At the DFT (r2SCAN) level, BaLaNi<sub>4</sub>Si<sub>2</sub> (space group P-6m2, No. 187) shows a spectral width of the indefinite-permittivity range of 0.26 eV and an average imaginary part of the interband relative permittivity (800–2500 nm) of 18.

According to DFT (r2SCAN), Ca<sub>3</sub>Au<sub>3</sub>Sn<sub>2</sub> (space group Cmcm, No. 63) has an ε<sub>1</sub> at 633 nm of -5.4 and a dielectric loss factor ε″ at 633 nm wavelength of 17.

At the DFT (r2SCAN) level, Mg3CuGa12 (space group P4/mmm) shows a product of resistivity and electron mean free path along the least favourable axis of 10.4 ×10⁻¹⁶ Ω m².

According to hybrid DFT (HSE06), NiV<sub>2</sub>O<sub>4</sub>(SeO<sub>3</sub>)<sub>2</sub> (space group P-1, No. 2) has a computed E<sub>g</sub>^dir of 3.42 eV.

According to DFT (r2SCAN), ordered PdSn<sub>0.25</sub>Ge<sub>0.75</sub> (space group Pm, No. 6) has a shortest Pd–Ge bond length of 2.50 Å and a shortest Pd–Sn bond length of 2.65 Å.

According to r²SCAN+U, TlBi<sub>2</sub>NiO<sub>6</sub> (space group R3, No. 146) has a volume of 13.9 Å^3/atom.

At the r²SCAN+rVV10 level, Sn<sub>6</sub>AsSe<sub>3</sub>S<sub>2</sub> (space group C2/m, No. 12) shows a 400–700 nm absorption cross section per volume of a sphere in water in the small-particle limit of 8.5 μm²/μm³ and a 700–1350 nm absorption cross section per volume of a sphere in water in the small-particle limit of 2.7 μm²/μm³.

According to DFT (r2SCAN), Rh<sub>3</sub>IrIn<sub>4</sub> (space group P4/mmm, No. 123) has an imaginary dielectric function ε<sub>2</sub> (interband only) at 0.5 eV of 24, an imaginary dielectric function ε<sub>2</sub> (interband only) at 0.75 eV of 15, an imaginary dielectric function ε<sub>2</sub> (interband only) at 1 eV of 17, an imaginary dielectric function ε<sub>2</sub> (interband only) at 1.25 eV of 18, an imaginary dielectric function ε<sub>2</sub> (interband only) at 1.5 eV of 17 and an imaginary dielectric function ε<sub>2</sub> (interband only) at 2 eV of 14.

According to DFT (r2SCAN), LiLaTl2 (space group Fm-3m) has a CIELAB lightness L* of 81, a redness (a*) of 4, a b* (CIELAB color) of -2 and a C* of 4.

According to DFT (r2SCAN), SrMg<sub>4</sub>Ni (space group Pmma, No. 51) has a R(450 nm) of 71 %, a R(550 nm) of 70 %, a R(633 nm) of 65 % and a R(650 nm) of 64 %.

According to DFT (r2SCAN), YSc<sub>9</sub>Zr<sub>2</sub> (space group P4/mmm, No. 123) (remark: metallic, and in good metals electrons carry most of the heat) has a bulk/shear modulus ratio of 1.78, a P-wave velocity V<sub>P</sub> of 5.18 km/s, a speed of sound (transverse waves) of 2.94 km/s, a Debye sound velocity v<sub>D</sub> of 3.26 km/s, a T<sub>Debye</sub> of 331 K and a lower limit of lattice thermal conductivity of 0.71 W/m·K.

At the DFT (r2SCAN) level, MgNiZn (space group I4mm, No. 107) shows a bare intraband plasma frequency ħω_p of 6.02 eV, a smallest principal Drude plasma energy ħω_p of 5.63 eV, a lowest plasmon excitation energy of 12.72 eV, a plasmonic quality factor −ε<sub>1</sub>/ε<sub>2</sub> at 633 nm of 0.04, a total solar absorptance of an opaque surface of 37 % and a visible transmittance T<sub>vis</sub> at a film thickness of 10 nm of 31 %.

At the DFT (r2SCAN) level, Hf<sub>2</sub>Co<sub>12</sub>B<sub>7</sub> (space group P-6, No. 174) shows a shortest Co–B bond length of 1.98 Å and a shortest Hf–B bond length of 2.56 Å.

According to hybrid DFT (HSE06), Li3Sc2US6 (space group C2/m) has a computed E<sub>g</sub>^dir of 0.62 eV.

According to DFT (r2SCAN), Mg<sub>4</sub>Ir<sub>2</sub>AlSi (space group P-6m2, No. 187) has a K<sub>0</sub> of 108 GPa.

According to DFT (r2SCAN), ordered Mg<sub>0.5</sub>Zn<sub>0.5</sub>Ni (space group Fm-3m, No. 225) has a local magnetic moment on Ni of 0.22 Bohr magnetons.

According to DFT (r2SCAN), ordered Hf<sub>2</sub>NiAs<sub>0.5</sub>P<sub>0.5</sub> (space group Pm, No. 6) has a bare intraband plasma frequency ħω_p of 3.04 eV, a smallest principal Drude plasma energy ħω_p of 1.88 eV, a lowest plasmon excitation energy of 18.94 eV, a total solar absorptance of an opaque surface of 49 %, a visible transmittance T<sub>vis</sub> at a film thickness of 10 nm of 34 % and a spectral width of the indefinite-permittivity range of 0.00 eV.

At the r²SCAN+U level, YFeTeO<sub>6</sub> (space group P-31c, No. 163) shows a bulk/shear modulus ratio of 2.10, a P-wave velocity V<sub>P</sub> of 6.84 km/s, a speed of sound (transverse waves) of 3.69 km/s, a Debye sound velocity v<sub>D</sub> of 4.12 km/s, a T<sub>Debye</sub> of 529 K and a lower limit of lattice thermal conductivity of 1.5 W/m·K.

According to r²SCAN+rVV10, PbAl(OH)<sub>2</sub>F<sub>3</sub> (space group P-1, No. 2) has an elastic constant C<sub>44</sub> of 25.3 GPa, an elastic constant C<sub>55</sub> of 17.5 GPa, an elastic constant C<sub>66</sub> of 19.7 GPa, an elastic constant C<sub>14</sub> of 0.5 GPa, an elastic constant C<sub>15</sub> of -4.0 GPa and an elastic constant C<sub>16</sub> of -15.3 GPa.

According to DFT (r2SCAN), Sc2Ni9In (space group R-3m) has a magnitude of e²qQ/h at the In site of 200 MHz and a highest pure quadrupole resonance frequency of indium of 33.4 MHz.

At the DFT (r2SCAN) level, TiPdAu4 (space group P21/m) shows an average Bader volume of Ti of 10.0 Å^3, an average Bader volume of Pd of 16.2 Å^3 and an average Bader volume of Au of 18.5 Å^3.

At the DFT (r2SCAN) level, Zr<sub>6</sub>NiSn<sub>2</sub>H<sub>10</sub> (space group P-62c, No. 190) shows an electronic density of states N(E<sub>F</sub>) with SO coupling of 0.40 per eV per atom.

At the DFT (r2SCAN) level, CrCm2O6 (space group C2/c) shows a volume of 13.2 Å^3/atom.

At the DFT (r2SCAN) level, TiNbZnSn (space group Pmmm) shows a ⟨q<sub>Bader</sub>⟩(Ti) of 1.06 e, a ⟨q<sub>Bader</sub>⟩(Nb) of 0.27 e, a ⟨q<sub>Bader</sub>⟩(Zn) of -0.50 e and a ⟨q<sub>Bader</sub>⟩(Sn) of -0.82 e.